First-principles data

At the HSE06 on r²SCAN geometries level, a Zn atom (bonded to 4 O at 1.89 to 2.12 Å) in non-crystalline InGaZnO$_{4}$ formed by cooling at 3 kelvin per picosecond (pristine, quenched model 4) (remark: such values missed their lab check; a learned potential made the glass; the sign means little, as η is near 1) shows a ⁶⁷Zn NMR quadrupolar coupling parameter C_Q of 31.8 MHz.